First-principles data

SnO (Pmn21), sheet, 2 layers by HSE06@PBE -> conduction band minimum below the vacuum level 3.0 eV; vs expt.: SnO (P4/nmm): electron affinity = 3.8 eV (printed film about 4 nm thick, UPS)
MoN (P6_3/mmc), P replacing N (PN), 1 out of 16 by DFT-r2SCAN -> substitutional energy 1.9 eV
Fe2Co3Ni3 (P-4m2) by revPBE -> DOS within ~0.4 eV of EF 0.852 states/eV per atom, spin polarization near EF -57.73 %, largest local magnetic moment (spin contribution) 2.797 Bohr magnetons
CdZnCl4 (C2/m) by PBE+D3(BJ) (remark: doubtful) -> hole conductivity effective mass (directional harmonic mean) 1.390 m_e
TaMoS4 (Cm) by PBE+D3(BJ) -> heat of formation -1.1 eV/atom
Pt3Se4Te2 (P3m1), 2D sheet, 1-layer by PBE+rVV10L (remark: doubtful: it includes the strain energy of another functional's geometry) -> heat of formation -0.3 eV/atom
InGaS2 (R3m), 2D sheet, 2L by HSE06@PBE -> theoretical minimum direct band gap 2.299 eV
TiSnSe4 (P2/m) by rVV10 -> cell volume per atom 25 Å^3/atom
Hf2SnS6 (C2/m), 2D sheet, 1-layer by HSE06@PBE -> theoretical minimum direct band gap 2.582 eV
HfSiO (P4/nmm) by DFT-PBEsol -> cell volume per atom 13 Å^3/atom
Li4PCl (R-3m), (11-20) surface, 6.3 Å film by DFT-PBE -> conduction band minimum below the vacuum level 2.8 eV
MnCo2ZnF8 (Pm) by PBE+U -> largest local magnetic moment (spin contribution) 4.709 Bohr magnetons